Ti3V2N3 [I4/mmm] was studied in r2SCAN meta-GGA, where its cell volume per atom equals 10.5 A^3/atom.
Interstitial Mg in Ca4Bi2O [I4/mmm] was studied in a hydrogen-like model (on r2SCAN+rVV10's band mass) (remark: a hydrogen-like estimate), where its donor energy level below the bottom of the conduction band equals 0.01 eV and its ionisation energy of the defect's deepest level with respect to the closer band edge equals 0.02 eV.
Within r2SCAN+rVV10, Er2CoGe6 [Amm2] is found to have a ρ of 8.28 g/cm3, a ΔE vs. competing phases of 34 meV per atom and a total density of states (TDOS) at EF of 0.41 per eV per atom.
Within r2SCAN meta-GGA, Mn5GeB2 [I4/mcm] is found to have a magnetic moment per atom of 1.33 Bohr magnetons per atom.